Calculated properties

## C3H11N6O3PS2 (P-1, triclinic)
r2SCAN+rVV10 results
mean atomic volume: 10.1 Å³ per atom

## AuCu3-type Pd3Yb
r2SCAN meta-GGA results
mean net atomic charge of Yb from Bader analysis: 1.53 e
mean net atomic charge of Pd from Bader analysis: -0.51 e